First-principles data

| formula | space group | theory | result |
|---|---|---|---|
| Ba2PtAu | Amm2 | DFT-r2SCAN | formation energy -0.83 eV/atom |
| Ac$_{2}$Hf$_{3}$O$_{9}$ | C2/m, monoclinic | DFT-r2SCAN | magnetic moment 0.00 μB/atom |
| Th$_{2}$Zn$_{17}$ | R$\bar{3}$m, rhombohedral | DFT-r2SCAN | width of the hyperbolic range of photon energy 0.00 eV; chroma C* 2; lightness L* 86; redness a* -2; yellowness b* 1; least plasma energy over polarisations 3.79 eV |
| Ti$_{2}$Ni$_{2}$In | P4/mbm, tetragonal | r2SCAN+rVV10, for the best-conducting or the mean polarisation | energy of the lowest plasmon for the best-conducting or the mean polarisation 14.51 eV |